Simulation summary

[MS0] Ti4MoIr5 (space group P4/mmm) (remark: doubtful: it includes the strain energy of another functional's geometry): formation enthalpy = -0.78 eV/atom
[hybrid DFT (HSE06)] BaMgCu2Si2 (space group P-3m1, #164): formation enthalpy = -0.25 eV/atom
[PET-MAD-S 1.6 (machine-learned potential)] ordered In0.2Ga0.8P0.6As0.4 (space group Imm2, #44): formation enthalpy = -0.45 eV/atom
[PET-OMat-S (machine-learned potential)] TaPtSi (space group Pnma, #62): formation enthalpy = -0.74 eV/atom